First-principles data

Compound; Space group; Case; Functional; Remark; Result
Ba₂Ga₃Al₄Ge; P-4m2, #115; -; hybrid DFT (HSE06); -; density of states within about 0.4 eV of the Fermi level 0.216 states/eV per atom
Ce₂SeF₄; R-3m, #166; -; hybrid DFT (HSE06); -; "calculated widest gap near the Fermi level 1.859 eV; calculated gap between filled and empty levels 0.000 eV; largest spin moment on one atom 0.927 μB"
Hf₆Ta₂Si₂GeC; C2, #5; -; MS2; -; density of states within about 0.4 eV of the Fermi level 0.403 states/eV per atom
Ni₃Au₂In₂; R-3m, #166; -; MACE-MPA-0 (machine-learned potential); -; "elastic constant C44 18.84 GPa; Poisson's ratio (Hill average) 0.395"
palmierite-type Sr₃V₂O₈; -; rubidium substitutional on strontium (6-fold site), 1 out of 12; DFT (PBEsol); -; substitution energy 5.34 eV
Ru2Al3; I4/mmm; Ge substituting for Ru, 1 in 10; DFT (PBEsol); -; density of states within about 0.4 eV of the Fermi level 0.317 states/eV per atom
Sr₅Pt₂Sn; Fmmm, #69; -; hybrid DFT (HSE06); -; density of states within about 0.4 eV of the Fermi level 0.477 states/eV per atom
CaCoMnGe₂; I-4m2, #119; neutral germanium-on-manganese antisite, 25-atom supercell; DFT (r2SCAN); -; "mean outward shift of the defect site's first shell of neighbours 0.050 Å; largest shift of a host atom 0.100 Å"
NbFeB4; P6/mmm; neutral Nb vacancy, 24-atom cell; r2SCAN+rVV10; -; density of states within about 0.4 eV of the Fermi level 0.474 states/eV per atom
Pb₄SSe₂Te; Cmmm, #65; -; hybrid DFT (HSE06); -; "calculated widest gap near the Fermi level 0.710 eV; calculated gap between filled and empty levels 0.710 eV"
BaRh₂In₉; P6/mmm, #191; mercury substitutional on indium (10-fold site), 1 out of 18; MS-B86bl; doubtful: it includes the strain energy of another functional's geometry; substitution energy 0.00 eV
Fe₃Pt₂Ni; P4/mmm, #123; -; hybrid DFT (HSE06); -; calculated band gap 0.00 eV